Computed values

We ran HSE06-D3(BJ)//r²SCAN+rVV10 on the etch step (*O)3Si(CH3) + HF(g) → (*O)2SiF(CH3) + *OH (HF breaking the Si-O back bond) on non-crystalline SiO2 carrying 4.1 Si-CH3 moieties per nm² (at the Si that starts bonded to O at 1.62, O at 1.64, O at 1.67 and C at 1.85 Å, whose 1.62 Å bond breaks, 1.45 nm² cell) (remark: may include the release of crowding strain; one patch of a glass that a learned potential made; one site of one small amorphous model) and found that its computed gap of the thin slab with its surface states (with the products adsorbed) is 6.53 eV.
When the etch step (*Si)SiH3 + H(g) → *Si• + SiH4(g) (H• breaking the last Si-Si back bond; once the site has reacted with 2 H2) on slab of Si(110) whose top-layer atoms are each capped with one H (1.25 nm² cell) is calculated with r²SCAN+rVV10 (remark: its k-points omit Γ, so the gap may be too wide; may include the relief of strain in an etched pit), the computed gap of the thin slab with its surface states (after the step, with any gaseous product gone) is 1.10 eV.
When the etch step (*N)SiF3 + HF(g) → *NH + SiF4(g) (HF breaking the last Si-N back bond, with a neighbouring group of the surface as the proton's relay; once the site has reacted with 2 HF; the site also has a dative bond to *NH2) on amorphous Si3N4 with 4.3 NH2 and 4.3 NH per nm² (at the Si that starts bonded to F at 1.61, F at 1.61, F at 1.63, N at 1.73 and N at 2.15 Å, whose 1.73 Å bond breaks, 1.16 nm² cell) is calculated with HSE06-D3(BJ)//r²SCAN+rVV10 (remark: one patch of a glass that a learned potential made; one site of one small amorphous model; the surface is metastable, as it has a lower form), the computed gap of the thin slab with its surface states (before the step) is 4.64 eV, the highest occupied level of the slab (before the step, relative to vacuum) is -5.59 eV and the lowest unoccupied level of the slab (before the step, relative to vacuum) is -0.95 eV.